{"compound": "As8CsNi8Tb3", "space_group": "P4/mmm", "method": "r²SCAN", "ΔEf [eV/atom]": -0.74}
{"compound": "Cd2I2Te", "space_group": "I-4m2", "method": "r²SCAN+rVV10", "ΔEf [eV/atom]": -0.61}
{"compound": "Pt2ZrAl", "space_group": "P63/mmc", "method": "GGA-PBEsol", "ΔEf [eV/atom]": -1.15}
{"compound": "N29Ti22", "space_group": "C2/m", "method": "r²SCAN", "ΔEf [eV/atom]": -1.64}
{"compound": "AlF3KO3Ta", "space_group": "Ima2", "method": "r²SCAN", "ΔEf [eV/atom]": -3.36}
{"compound": "Al5As9Be2Si2", "space_group": "C222_1", "method": "HSE", "ΔEf [eV/atom]": -0.45}
{"compound": "CuLi4Mg2Rb5S9TeZn3", "space_group": "Imm2", "method": "r²SCAN+rVV10", "ΔEf [eV/atom]": -1.31}
{"compound": "AsGeMo3TcW24", "space_group": "P4mm", "method": "r²SCAN", "ΔEf [eV/atom]": 0.00}
{"compound": "FK8O23PdTa7", "space_group": "P4mm", "method": "r²SCANh", "ΔEf [eV/atom]": -2.71}
{"compound": "Mg21N30Ta10", "space_group": "P1", "method": "r²SCAN", "ΔEf [eV/atom]": -1.27}
{"compound": "BiIrS", "space_group": "P2_13", "method": "r²SCAN+rVV10", "ΔEf [eV/atom]": -0.36}
{"compound": "AgBe2InSe4", "space_group": "I-4", "method": "HSE", "ΔEf [eV/atom]": -0.70}
{"compound": "GaLaNi2", "space_group": "Pmma", "method": "r²SCAN", "ΔEf [eV/atom]": -0.51}
{"compound": "Hf3N3Pb2Sc", "space_group": "Pmm2", "method": "r²SCAN", "ΔEf [eV/atom]": -1.26}
{"compound": "SrBi2S4", "space_group": "Pnma", "method": "HSE", "ΔEf [eV/atom]": -0.92}
{"compound": "MgNiPt4Zn4", "space_group": "P4/m", "method": "r²SCAN", "ΔEf [eV/atom]": -0.61}
{"compound": "CdHf", "space_group": "P4/nmm", "method": "r²SCAN", "ΔEf [eV/atom]": -0.07}
{"compound": "Li4O32Sb11Ta", "space_group": "Fmmm", "method": "HSE", "ΔEf [eV/atom]": -1.58}
{"compound": "CaGeO4Pb", "space_group": "Pnma", "method": "GGA-PBEsol", "ΔEf [eV/atom]": -2.03}
{"compound": "Ag2NiY2", "space_group": "I4/mmm", "method": "r²SCAN", "ΔEf [eV/atom]": -0.29}
{"compound": "Au2Ba4O8Sr", "space_group": "I4/mmm", "method": "r²SCAN", "ΔEf [eV/atom]": -2.10}
{"compound": "CuP15", "space_group": "P2_1/m", "method": "r²SCAN", "ΔEf [eV/atom]": -0.03}
{"compound": "GeMnO4", "space_group": "Cmmm", "method": "r²SCAN+U", "ΔEf [eV/atom]": -1.88}
{"compound": "Ba31O30(OH)Br", "space_group": "I4mm", "method": "r²SCAN", "ΔEf [eV/atom]": -2.70}